When tetragonal Sc2 Sn1 Zn1 (P4/mmm) is calculated with r²SCAN, the L* (CIELAB colour) is 72, the CIELAB a* is 0.00, the CIELAB yellow-blue coordinate b* is -4 and the chroma in the CIE L*a*b* colour space is 4. We ran r²SCAN on orthorhombic B6 Ca3 Co8 (Fmmm) and found that its L* (CIELAB colour) is 75, its CIELAB a* is 1, its CIELAB yellow-blue coordinate b* is 5 and its chroma in the CIE L*a*b* colour space is 5.